Compound; Space group; Theory; Computed min. direct gap [eV]
Sn2MgO3; P4/nmm; PBE0@PBE; 3.230